| formula | symmetry | case | method | remark | ε_s |
|---|---|---|---|---|---|
| CdZn3S3Se | P3m1 | - | GGA-PBEsol | - | 9.6 |
| Na2CaGeCl6 | R3 | under biaxial strain of -0.75% in the (0001) plane | GGA-PBEsol | - | 11.6 |
| RbO | Cmce | - | r2SCAN+D3(BJ)-ATM | - | 6.0 |
| InGa6P7 | R3m | - | GGA-PBEsol | doubtful | 13.0 |